Calculated properties

Crystal & Symmetry & Case & Theory & Remark & EA [eV] \\
\hline
rhombohedral tungsten disulfide & - & sheet, layer count 1 & PBE & - & 3.77 \\
tin dioxide (SnO$_2$) & - & (001) film, approximately 8 Å thick & PBEsol & - & 6.56 \\
Ga6Te3Se2S & - & sheet & r2SCAN & doubtful & 3.69 \\
ordered In$_{0.5}$Al$_{0.5}$S & - & sheet & HSE06 & doubtful & 4.58 \\
ordered Sn$_{0.5}$Ge$_{0.5}$SSe & #6 & sheet, 3-layer stack & r²SCAN+rVV10 & doubtful & 5.51 \\
stannous fluoride (SnF$_2$) & #92 & (001) facet, t$_{film}$ = 10.6 Å & LDA & - & 2.54 \\
beta-Ge3N4 & P63/m & (0001) surface, 4.6 Å film & PBE0@PBE & - & 5.11 \\
antimony(III) telluride (Sb$_2$Te$_3$) & #62 & sheet, layer count 1 & LDA & - & 4.30 \\
cadmium antimonide (CdSb) & #61 & (001) facet, t$_{film}$ = 8.5 Å & PBEsol & - & 3.84 \\
1T-platinum diselenide & - & sheet, 2-layer stack & PBE & - & 4.45 \\
ordered InAs$_{0.5}$Sb$_{0.5}$ & #156 & (11$\bar{2}$0) facet, t$_{film}$ = 8.9 Å & LDA & - & 4.09 \\
ordered Sc$_{0.5}$In$_{0.5}$N & #123 & (110) facet, t$_{film}$ = 11.4 Å & PBE & - & 3.51 \\